Compound & Symmetry & Functional & Result \\
\hline
CeMnO3 & Pnma & r²SCAN & volume 12 Å³ per atom \\
LaY2C & No. 166 & GGA-PBE & magnetic moment 0.1 Bohr magnetons per atom \\